Crystal & Symmetry & System & Theory & Remark & Electron affinity [eV] \\
\hline
lead cadmium selenide Pb$_{2}$CdSe$_{3}$ & P$\bar{3}$m1 & (10$\bar{1}$0) slab, 14.6 Å film & HSE06 & - & 3.69 \\
K$_{3}$F$_{2}$Br & Immm & (100) slab, 8.5 Å film & r²SCAN & - & 0.86 \\
Be$_{3}$ZnCd$_{2}$Se$_{3}$Te$_{3}$ & P31m & (10$\bar{1}$0) slab, 12.2 Å film & sX-LDA & - & 3.66 \\
BiLi2RbCl6 & R-3 & (11-20) surface plane, thickness t = 6.6 Å & HISS & doubtful: the cells may differ in a second way, such as a distortion that only some of them made, so their differences needn't come from the stated change & 3.11 \\
cesium aluminum selenide CsAlSe$_{2}$ & Ama2 & (110) slab, 11.0 Å film & r2SCAN+D4 & doubtful: the cells may differ in a second way, such as a distortion that only some of them made, so their differences needn't come from the stated change & 2.51 \\
Sn3GeSSe7 & Cm & sheet, 1 layer & HISS & doubtful & 5.29 \\
ordered Mg$_{0.4}$Zn$_{0.6}$S$_{0.6}$Te$_{0.4}$ & R3m & (11$\bar{2}$0) slab, 6.1 Å film & WC & - & 3.01 \\
BaZnOS & Pca2$_{1}$ & (100) slab, 15.6 Å film & HSE06 & - & 1.78 \\
cesium calcium indium bromide CsCaInBr$_{6}$ & P312 & (11$\bar{2}$0) slab, 7.2 Å film & r²SCAN & - & 4.15 \\
ordered AlP$_{0.4}$As$_{0.4}$Sb$_{0.2}$ & R3m & (11$\bar{2}$0) slab, 6.0 Å film & r²SCAN & - & 4.97 \\
lanthanum copper sulfide LaCuS$_{2}$ & P3m1 & (11$\bar{2}$0) slab, 12.1 Å film & r²SCAN & - & 2.31 \\
KP & P212121 & (100) surface, 15.0 Å film & SCAN & - & 2.44 \\
ordered MoSe$_{1.5}$Te$_{0.5}$ & - & two-dimensional (2D) nanosheet & HSE12s & doubtful & 4.10 \\
indium copper oxide InCu$_{3}$O$_{2}$ & Cmce & (110) slab, 11.4 Å film & GAM & - & 3.83 \\
GeS2 & Fdd2 & (100) surface, 9.2 Å film & r²SCAN & - & 3.95 \\
tetragonal BaMoO$_{4}$ & - & (001) slab, 9.5 Å film & PBEsol & - & 3.02 \\